Simulation summary

* Sr2SF2 in P-3m1: diffusion Monte Carlo on cohesion (with LDA's fixed nodes) cohesive energy by diffusion Monte Carlo 5.18 eV per atom
* orthorhombic Cs$_{2}$SiP$_{2}$ in Ibam: diffusion Monte Carlo on cohesion (with LDA's fixed nodes) cohesive energy by diffusion Monte Carlo 3.23 eV per atom